Calculated properties

With r²SCAN, we obtain for hexagonal Li2Sb (P-62c) a permittivity at 633 nm (ε1) of 0.41 and a permittivity at 633 nm (ε2) of 5.9.